Relaxed structures from a DFT study of the aqueous cleavage of the Si-Ge bond of SiH3-GeH3 (a cluster model of SiGe) by F⁻ with NH4⁺; 3 further explicit waters, its parts already together

They can include metastable forms and fragments. Learned potentials proposed many of the starting structures.

The reactants' complex (1 F, 1 Ge, 16 H, 1 N, 3 O and 1 Si atoms, singlet), relaxed in B3LYP-D4 in a continuum of water:
23
pbc="F F F"
Si -1.039 0.636 -2.417
Ge 1.307 0.448 -2.005
F -0.796 -1.686 1.799
N 1.501 -0.444 1.832
O -2.02 0.602 1.79
O 0.254 2.098 1.46
O -0.81 -2.723 -0.599
H -1.319 1.909 -3.133
H -1.506 -0.491 -3.264
H -1.806 0.632 -1.147
H 1.815 1.633 -1.158
H 2.084 0.446 -3.339
H 1.646 -0.857 -1.256
H 2.024 -0.558 2.705
H 1.221 0.554 1.709
H 0.606 -1.026 1.847
H 2.093 -0.73 1.044
H -1.604 -0.307 1.779
H -2.588 0.629 1.005
H 0.361 2.317 0.521
H -0.623 1.64 1.521
H 0.005 -2.397 -1.008
H -0.806 -2.326 0.313

The products' complex (1 F, 1 Ge, 16 H, 1 N, 3 O and 1 Si atoms, singlet), relaxed in B3LYP-D4 in a continuum of water:
23
pbc="F F F"
Si -1.474 -1.558 -0.97
Ge -0.171 2.383 -1.839
F -2.05 -1.451 -2.646
N -0.302 0.848 1.814
O -0.785 -1.616 0.754
O 2.486 0.7 1.264
O 1.874 -1.941 0.907
H -2.72 -0.89 -0.494
H -1.463 -3.047 -1.062
H -0.276 -0.755 -1.333
H -0.398 1.652 -3.172
H -1.36 2.119 -0.899
H 1.125 1.877 -1.183
H -0.804 1.576 1.296
H -1.285 -2.186 1.358
H -0.527 0.928 2.811
H 0.727 0.958 1.669
H -0.577 -0.112 1.448
H -0.053 3.897 -2.097
H 2.627 1.118 0.4
H 2.361 -0.263 1.065
H 0.879 -1.886 0.833
H 2.168 -2.35 0.08

An intermediate (1 F, 1 Ge, 16 H, 1 N, 3 O and 1 Si atoms, singlet), relaxed in B3LYP-D4 in a continuum of water:
23
pbc="F F F"
Si 1.893 -0.114 0.599
Ge 1.458 -2.473 1.436
F 2.122 1.597 -0.028
N -1.081 0.098 -2.212
O -1.993 -1.072 0.169
O -0.225 2.45 -0.887
O -1.895 1.508 1.126
H 0.96 0.418 1.628
H 3.347 -0.196 0.898
H 1.4 -0.509 -0.747
H 2.142 -3.679 0.695
H -0.057 -2.909 1.35
H 1.77 -2.819 2.937
H -1.835 0.209 -2.898
H -0.767 1.033 -1.868
H -1.422 -0.454 -1.385
H -0.293 -0.388 -2.652
H -1.948 -0.2 0.634
H -1.331 -1.635 0.605
H 0.702 2.257 -0.599
H -0.229 3.362 -1.215
H -1.305 1.923 0.453
H -1.414 1.593 1.962

An intermediate (1 F, 1 Ge, 16 H, 1 N, 3 O and 1 Si atoms, singlet), relaxed in B3LYP-D4 in a continuum of water:
23
pbc="F F F"
Si -1.777 1.162 0.536
Ge -1.248 -1.92 2.213
F -1.564 2.489 -0.45
N 0.574 -0.643 -2.321
O 1.448 -1.475 0.238
O 2.313 1.154 0.454
O 1.021 2.082 -1.789
H -3.121 1.39 1.102
H -1.679 0.044 -0.417
H -0.662 1.291 1.49
H -1.441 -1.719 3.789
H -2.1 -0.585 1.855
H -2.523 -2.874 2.05
H 0.885 -1.077 -1.421
H -0.413 -0.867 -2.487
H 0.695 0.397 -2.24
H 1.137 -1.004 -3.098
H 0.701 -1.707 0.859
H 2.106 -2.178 0.353
H 1.951 1.523 1.274
H 2.026 0.21 0.454
H 1.5 1.854 -0.953
H 0.172 2.453 -1.493

An intermediate (1 F, 1 Ge, 16 H, 1 N, 3 O and 1 Si atoms, singlet), relaxed in B3LYP-D4 in a continuum of water:
23
pbc="F F F"
Si -1.092 -1.054 -1.628
Ge -2.738 1.918 0.829
F -2.004 -0.514 -2.946
N 2.016 1.051 0.412
O 2.719 -1.52 -0.64
O 0.056 -1.817 0.082
O -0.152 0.153 1.963
H -0.219 0.128 -1.483
H -2.2 -1.227 -0.67
H -0.51 -2.254 -2.262
H -2.537 2.343 -0.702
H -3.374 3.32 1.272
H -4.151 1.21 0.576
H 2.762 1.557 0.9
H 1.248 0.804 1.078
H 2.392 0.173 -0.004
H 1.638 1.646 -0.335
H 2.873 -1.607 -1.594
H 3.418 -2.045 -0.219
H -0.034 -1.195 0.847
H 1.017 -1.817 -0.136
H -0.167 0.041 2.926
H -0.961 0.706 1.733
